First-principles data

formula; space group; theory; remark; energy relative to the composition-weighted average of WNi₄ and WPt₄ in their I4/m forms [meV atom⁻¹]
WNiPt₃; Cm, no. 8; SCAN; doubtful: it includes the strain energy of another functional's geometry; -64.75